Simulation summary

With r²SCAN, we obtain for an O atom (bonded to 2 In and 2 Ga; 3.07 Å from the defect) at interstitial H (charge +1; as a hydroxyl; nearest metals In at 2.5 Å, In at 2.6 Å, In at 2.8 Å, Ga at 3.1 Å and In at 3.1 Å) in In-Ga-Zn oxide (amorphous, 4:1:1 metal atomic ratio) (remark: not checked against measurements; a learned potential made the glass; without the cell's charged background, about 0.2 eV higher per unit of positive charge; with the core hole its sign may differ) an initial-state O 1s binding-energy shift (relative to its element's mean in the defect-free film) of 0.27 eV and an initial-state O 1s binding-energy shift (relative to the same atom without the defect) of 0.12 eV.
Calculations on the 180° DW on (11-20) in wurtzite-type ZnO (armchair IDB) with r²SCAN+rVV10 (remark: this method missed its lab check) yield an expansion across the wall of 8 pm.